r2SCAN on HSE06 geometries run on magnesium oxide (Fm3̄m), Zn atom occupying a Mg lattice site, charge +1, spin 1/2, about D2h symmetry finished: sum of Mg atomic spin populations = -0.01 electrons, sum of O atomic spin populations = 0.89 electrons, sum of Zn atomic spin populations = 0.12 electrons